First-principles data

With rMS-RPBEl, we obtain for VCoNiSi3 (R3m) (remark: doubtful: it includes the strain energy of another functional's geometry) a ΔEf of -0.4 eV atom⁻¹.